DFT results

Compound; Symmetry; Case; Functional; Remark; Result
PtMo3Te8; Pmm2; -; rVV10; -; distance from molybdenum to the furthest atom in its first coordination sphere 3.118 angstrom
Al2CS; R3m; +1% uniaxial strain along [11-20]; GGA-PBE; -; "total energy per atom referenced to zero strain 0.932 meV per atom; σ (uniaxial, tension positive) 1.852 GPa"
GaBiO4; P3_121; -; MACE-MPA-0 (machine-learned potential); without LO-TO splitting; maximum zone-center phonon frequency (no LO-TO splitting) 657 1/cm
Ga2AlP3; P3m1; -2.4% [1-100] uniaxial strain; r²SCAN; -; calculated bandgap 1.58 eV
CuCoPtNi; Pmmm; -; GGA-PBEsol; -; mean atomic volume 12.0 Å³ per atom
B1-molybdenum mononitride; -; -; GGA-PBE; -; density of states N(E) averaged over approximately EF ± 0.2 eV 0.860 states/eV per atom
AgInSeS; I212121; on the lattice of AgGaSeS; LAK; -; electron effective mass 0.15 m₀
K3NbO8; I-42m; -; GGA-PBEsol; -; mean atomic volume 14.6 Å³ per atom
GaAl2Sb3; I-4m2; -; GGA-PBE; -; calculated bandgap 0.63 eV
TaMoSe2S2; -; two-dimensional (2D) nanosheet; LDA; -; density of states N(E) averaged over approximately EF ± 0.2 eV 0.525 states/eV per atom
GeSiCSn; Cm; ε_biax = -1.5% in the (001) plane; GGA-PBE; -; "lattice constant a 13.31 angstrom; lattice constant b 3.745 angstrom; unit cell dimension c 6.539 angstrom; ρ 5.221 g/cm³; mean nearest-neighbor separation 2.113 angstrom; minimum first-shell distance around Si 1.924 angstrom"
Te2MoO9; P-3m1; under an applied pressure of 3 GPa; GGA-PBEsol; -; calculated bandgap 0.51 eV